crystal & space group & system & theory & remark & result \\
\hline
monoclinic HfO$_{2}$ & No. 14 & (V$_{O}$–Ba$_{Hf}$) defect complex, O site, CN = 3 (Hf), d$_{avg}$ = 2.08 Å, M = 0 μB (q = 0), 1 μB (q = -1) & HISS & such barriers missed their lab check, and real ones can be far lower & classical e⁻ capture barrier (CCD curve crossing, q$_{initial}$ = 0) 0.01 eV; nonradiative electron capture barrier in the Marcus approximation, charge state 0 before capture 0.01 eV \\
gas-phase ligand exchange via proton transfer ZrF$_{4}$ + CH$_{3}$CH(CH$_{3}$)OH → Zr(CH$_{3}$CH(CH$_{3}$)O)F$_{3}$ + HF & - & - & ωB97M-V//ωB97X-D3(BJ) & - & Eckart tunneling correction factor for the highest transition state at 100 °C 1; Eckart tunneling correction factor for the highest transition state at 200 °C 1; Eckart tunneling correction factor for the highest transition state at 300 °C 1; Eckart tunneling correction factor for the highest transition state at 400 °C 1 \\
Y$_{2}$Si$_{2}$O$_{7}$ glass & - & reaction Si-O + HF → Si-F + H-O of one molecule with one Si-O bond, for one representative 1.64 Å Si–O bond, attacked Si coordinated by 4 O, leaving O by 2 Si, Si–O–Si angle 134° & PBE0-D3(BJ) on r2SCAN+rVV10 geometries & not checked against measurements; a learned potential made the glass; other bonds change too; the search is unsure in glasses with a metal & E(pre-reaction complex) − E(empty glass) − E(free molecule) 1.04 eV \\
short-circuited Mo(110)/Pca2_1-ZrO$_{2}$(001)/Mo(110) heterostructure & - & 8 cation planes thick, bcc Mo strained to fit the film, abrupt single-domain model, polarization counted from cubic fluorite, with 1/2 O added for each outermost cation at its top interface & PBEsol with a finer k-mesh on r2SCAN+rVV10 geometries & not checked against measurements & areal energy difference ΔE/A (polarised up minus polarised down) -0.12 J/m^2 \\
cleavage of SiH$_{4}$* into SiH$_{3}$* + H* on a CoSi$_{2}$(111) slab terminated by Si and pre-covered by 6.3 CH$_{2}$CHCH$_{2}$ per nm² & - & slab area 1.12 × 10⁻¹⁴ cm² per cell & r2SCAN+rVV10//rev-vdW-DF2 & the same calculation in rev-vdW-DF2 missed its lab check on clean surfaces' barriers; the surface itself rearranges; the layer rearranges into a higher form than its reference, and a lower one may exist; the barrier may be too high, as the path starts above the reactants' lowest state; the search may have missed a lower arrangement of the layer; the barrier may be too low, as DFT didn't follow the whole path & transition-state energy relative to the separately adsorbed products 2.19 eV \\
free-standing (11$\bar{2}$0) film of 12 cation layers cut from hexagonal (P-3m1) La$_{2}$O$_{3}$ & - & pristine surface, indexed using lattice parameters 3.9, 3.9 and 6.1 Å & one-shot HSE06 on r2SCAN+rVV10 orbitals and geometries & this method missed its lab check; the k-mesh can miss a band edge & mean bulk-based ionization potential (IP) of the top and bottom surfaces 5.07 eV \\
4H-SiC(0001), with one H on each top Si atom, after replacing 12.2 H per nm² by Cl & - & removal of one surface atom as SiCl4(g), 0.98 nm² cell & RPBE//r2SCAN+rVV10 & not checked against measurements; a rebuilt layer, which a real surface needn't reach; an upper bound; on the hexagonally stacked one of this polytype's two terraces & minimum removal energy over the sites sampled, any ligands coming from the surface 2.90 eV \\
gaseous BaCl & - & name: barium monochloride & binary-encounter-Bethe (BEB) theory on Hartree-Fock orbitals with an ωB97M-V threshold & this method missed its lab check; too low, as an outer core shell is left out & peak electron-impact TICS 10.1 Å² \\
amorphous In2O3 & - & O atom (bonded to 4 In at 2.00 to 2.53 Å), defect-free, quenched sample 6 & r2SCAN with semicore states & such values missed their lab check; a learned potential made the glass & C_Q(¹⁷O) 3.73 MHz \\
the transition state of the gas-phase reaction HfCpCl3 + cyclo[OSiH2OSiH2OSiH2OSiH2] → Hf(OSiH2OSiH2OSiH2OSiH2(cyclo[CHCHCHCHCH]))Cl3 & - & singlet path; second reactant: a molecular model of a siloxane ring of four Si; surface modeled: silica & ωB97X-D3(BJ) & another of the model's groups binds in the highest saddle, which may lie too low & forming Si–C bond length 2.75 Å; Mayer bond index for the forming Si-C bond 0.17 \\
gaseous TiFCl2 & - & name: dichlorofluorotitanium & binary-encounter-Bethe (BEB) theory on G0W0 levels//ωB97X-D3(BJ) & not checked against measurements & electron-impact total ionization cross section (TICS) at 10 eV 0.00788 Å²; electron-impact total ionization cross section (TICS) at 12 eV 0.0776 Å²; electron-impact total ionization cross section (TICS) at 15 eV 1.29 Å²; electron-impact total ionization cross section (TICS) at 20 eV 3.91 Å²; electron-impact total ionization cross section (TICS) at 30 eV 7.45 Å²; electron-impact total ionization cross section (TICS) at 50 eV 10.3 Å² \\
wurtzite BeO & P63mc & interstitial B, charge +3, no free-carrier scattering, 1e20 defects/cm³ & r2SCAN + T-matrix and Boltzmann transport & this method missed its lab check on dopants that give free carriers; the defect's scattering is probably a little low & mean phonon relaxation rate due to defect scattering at 3 THz 1.2 ns⁻¹; mean phonon relaxation rate due to defect scattering at 4 THz 14 ns⁻¹; mean phonon relaxation rate due to defect scattering at 6 THz 59 ns⁻¹; mean phonon relaxation rate due to defect scattering at 8 THz 78 ns⁻¹; mean phonon relaxation rate due to defect scattering at 12 THz 180 ns⁻¹; mean phonon relaxation rate due to defect scattering at 16 THz 240 ns⁻¹ \\
molecular H$_{2}$ at an interstitial site in a-InGaZnO$_{4}$ & - & - & HSE06 (relaxed in HSE06) & a learned potential made the glass; not checked against measurements & standard deviation across sites next to voids of the minimum single-jump diffusion barrier of H$_{2}$ (q = 0) 0.33 eV \\
amorphous HfO$_{2}$ film on amorphous In$_{3}$GaZn$_{2}$O$_{8}$ & - & Zn atom (bonded to 4 O at 1.90 to 2.12 Å; 4.0 Å from the defect's centre; 2.1 Å into the amorphous In3GaZn2O8 from the interface) at an O vacancy with added 2 H (charge +4; 0.7 Å into the amorphous HfO2 from the interface) in a stack & PBEsol ΔSCF on HSE06 geometries & atoms' shifts narrowly missed their lab check; one small model of the interface; includes a wider rearrangement of the stack; the passivant doesn't stay bonded at the defect & ΔBE(Zn 2p) vs. the interior mean of defect-free amorphous In$_{3}$GaZn$_{2}$O$_{8}$ 0.51 eV; initial-state contribution to the Zn 2p core-level shift relative to the mean line position inside defect-free amorphous In$_{3}$GaZn$_{2}$O$_{8}$ 0.54 eV; final-state term in ΔE$_{B}$(Zn 2p), taking the interior mean of the defect-free amorphous In$_{3}$GaZn$_{2}$O$_{8}$ as zero -0.03 eV \\
clean β-Si$_{3}$N$_{4}$(10$\bar{1}$0) surface & - & C atom (in C2H5; bonded to 3 H and C) of reacted ZnEt2 (split into C2H5Zn (on N) and C2H5 (on Si)), at a coverage of 0.76/nm² & r2SCAN on r2SCAN+rVV10 geometries & other products may be lower & Q$_{Bader}$ of C (ground state) -0.01 e; Bader charge on C in the core-hole state, including the charge of the hole -1.12 e; gain in QTAIM electron population of the adsorbate due to the core hole (exaggerates the charge transfer) 0.15 \\
non-crystalline In–Ga–Zn oxide with [In]:[Ga]:[Zn] = 3:1:2 & - & 20 O atoms (those within 4 Å of the defect) at an O vacancy with one H 4.0 Å away (charge -1; as H on metal; the missing O was bonded to 2 In and 2 Zn; the metals nearest to the vacant site are In at 1.3 Å, In at 1.7 Å, In at 2.8 Å, Zn at 3.8 Å and Ga at 3.8 Å) & DFT-r2SCAN & not checked against measurements; a learned potential made the glass; metals trap two of the electrons, and in HSE06 such forms are almost never as stable as charge +1; without the cell's charged background, about 0.2 eV higher per unit of positive charge & initial-state ⟨E$_{B}$(defect) − E$_{B}$(no defect)⟩ for the O 1s level of the same atoms -0.14 eV \\
cubic ScAl & No. 221 & free-standing 1.07 nm thick (111) film, 11-layer slab, Al-terminated on both sides & DFT-r2SCAN & - & density of states at the Fermi level 0.558 states/(eV atom) \\
polar orthorhombic Hf$_{0.5}$Zr$_{0.5}$O$_{2}$ doped with 3.12% Mg (cation-site basis) with both compensating (1.56%) and uncompensated (1.56%) vacancies on the O sites & - & mechanically free, single Zr$_{16}$Hf$_{15}$MgO$_{62}$ SQS, monodomain, long axis as 1, polarization as 3, sign of P taken from the fluorite reference & r2SCAN+rVV10 & not checked against measurements & piezoelectric coefficient e$_{33}$ -1.23 C m⁻²; piezoelectric coefficient e$_{31}$ -1.04 C m⁻²; piezoelectric coefficient e$_{32}$ -1.35 C m⁻²; piezoelectric coefficient e$_{15}$ -0.06 C m⁻²; piezoelectric coefficient e$_{24}$ 0.86 C m⁻² \\
atomic H adsorbed on Al-terminated Al3Ti(110) precovered with 21.4 H per nm² & - & 1.4 nm² cell & rev-vdW-DF2 & the surface itself rearranges & adsorbate net charge from Bader charge analysis -0.68 e; change in surface work function after adsorption 0.27 eV; ω$_{max}$ of the adsorbate (harmonic) 1791 1/cm \\
gaseous Pd(O2CH)2 & - & name: bis(formato)palladium & binary-encounter-Bethe (BEB) theory on G0W0 levels//ωB97X-D3(BJ) & not checked against measurements & electron-impact total ionization cross section (TICS) at 12 eV 0.301 Å²; electron-impact total ionization cross section (TICS) at 15 eV 1.70 Å²; electron-impact total ionization cross section (TICS) at 20 eV 4.59 Å²; electron-impact total ionization cross section (TICS) at 30 eV 9.32 Å²; electron-impact total ionization cross section (TICS) at 50 eV 13.9 Å²; electron-impact total ionization cross section (TICS) at 70 eV 15.4 Å² \\
gallium in place of an nickel atom in amorphous Ni$_{55}$W$_{45}$ & - & averaged over sites & PBEsol on r2SCAN geometries & not checked against measurements; a learned potential made the glass; only 2 sites gave a value; sites were chosen for an easy hop of the host's atom & binding energy with an adjacent nickel vacancy, positive when binding is favorable -0.01 eV \\
bare WC(0001), ending in W & - & ordered monolayer of the phosphonic acid C18H39O3P (R-PO(OH)2 → RPO3H* + ½ H2, R = octadecyl), molecules packed at 4.55 per nm², 1 to a cell & BEEF-vdW on rev-vdW-DF2 geometries & not checked against measurements & SAM formation energy per molecule vs the unfunctionalized surface and gas-phase precursor (negative if exothermic) -3.47 eV; work function Φ of the uncoated substrate 5.09 eV \\
anatase TiO$_{2}$ & - & Zn$_{Ti}$, spin-polarized, total moment 1 μB at charge state +1 and 0 μB at charge state 0 & DFT-HSE06 & the same atoms are lower as another defect & E(+1/0) - E$_{VBM}$ 0.91 eV; E$_{CBM}$ - E(+1/0) 2.77 eV \\
amorphous GeSe2 & - & reaction Ge-Se + HF → Ge-F + H-Se of one molecule with one Ge-Se bond, at one 2.56 Å bond picked for a low transition state, with the attacked Ge bonded to 2 Se, and the leaving Se to 2 Ge at an angle of 111° to the bond & PBE0-D3(BJ) on r2SCAN+rVV10 geometries & barely checked against measurements; a learned potential made the glass; other bonds change too; probably about 0.2 eV too low, to judge by coupled cluster on molecules & saddle-point energy (isolated molecule + pristine glass taken as zero) 0.43 eV; reaction barrier measured from the molecule's most stable state beside the bond 0.50 eV \\